First-principles data

crystal; space group; system; functional; density of electronic states g(E) within roughly 0.4 eV on either side of the Fermi level [states/eV per atom]
orthorhombic Zr4PN2; Cmcm; V(P)^0 defect, 28-atom cell; PBEsol; 0.487